Within PBEsol, AuAgCu in I4mm, #107 is found to have a formation energy of 0.0 eV per atom.